DFT results

| formula | space group | method | result |
|---|---|---|---|
| CdGaAlS4 | I-4, #82 | G0W0@r2SCAN | offset of the lowest direct bandgap above the fundamental bandgap in one-shot GW before excitonic corrections 0.02 eV |
| Nb2Rh2B3 | Cmc21 | r2SCAN | V/N 11.4 Å³/atom |
| Tl3In2O5(OH)5 | Pmn21, #31 | HSE06 | computed bandgap 1.80 eV |
| BaCO3 | P-62m, #189 | r2SCAN | computed bandgap 3.85 eV |